DFT results

We ran r²SCAN with spin–orbit coupling on suanite (Mg$_{2}$B$_{2}$O$_{5}$) and found that its valence spin splitting is 0.00 meV, its valence spin splitting coefficient α is 0.00 eV Å, its conduction spin splitting is 0.00 meV and its conduction spin splitting coefficient α is 0.00 eV Å.

We ran DFT (r2SCAN) on LaRhSi in No. 129 and found that its plasma frequency is 1.01 eV, its rms Fermi velocity is 2.27 ×10⁵ m/s, its resistivity times mean free path is 118 ×10⁻¹⁶ Ω m², its lowest plasma frequency is 0.82 eV, its highest plasma frequency is 1.09 eV and its resistivity times mean free path along best axis is 111 ×10⁻¹⁶ Ω m².